First-principles data

crystal	system	functional	remark	quadrupole coupling C_Q of ¹⁷O [MHz]	field-gradient asymmetry η
amorphous InGaZnO4	O atom (neighbours Ga at 1.83 Å (which has 4 O), Zn at 1.93 Å (3 O), Zn at 2.01 Å (4 O); 3.04 Å from the defect) at interstitial H (charge -1; as H on metal; nearest metals Zn at 1.7 Å, Zn at 1.7 Å, Ga at 2.8 Å, Zn at 3.4 Å and Ga at 3.5 Å)	LAK on r2SCAN geometries	such values missed their lab check; a learned potential made the glass; usually not the lowest form at this charge; includes a lasting rearrangement of the glass	4.40	0.66